Computed values

Mg$_2$Ge$_5$N$_8$(100) slab (P2$_1$/m, No. 11) by r2SCAN → ionisation energy 4.24 eV
BaCo(SO$_4$)$_2$ (C2/m, No. 12) by r2SCAN+U, with HSE06's ε∞ → highest zone-centre phonon wavenumber with the longitudinal-optical (LO) correction 1276 cm⁻¹, static birefringence 1.17